First-principles data

Q: What does r2SCAN+rVV10 give for lucabindiite (KAs4O6Cl)?
A: The bulk modulus B is 49 GPa.

Task: estimate the r2SCAN+rVV10 result for ZnSnSbAs [Cc, no. 9].
Answer: pressure coefficient of the band gap dE_g/dP 83.6 meV/GPa, computed band-gap deformation potential dE_g/d ln V -4.75 eV, computed slope of the minimum direct gap vs. ln(V/V0) -4.75 eV and bulk modulus −V(∂P/∂V) 56.8 GPa

Task: estimate the DFT-r2SCAN result for Pr4NS3Cl3 [P63mc, no. 186].
Answer: second-order elastic constant C11 92.3 GPa, second-order elastic constant C12 51.6 GPa, second-order elastic constant C13 36.7 GPa, second-order elastic constant C33 121 GPa and second-order elastic constant C44 17.5 GPa

Q: What does DFT-r2SCAN give for Y12Ni6Sb [Im-3, no. 204]?
A: The total spin magnetization with SOC is 1.22 μB per formula unit.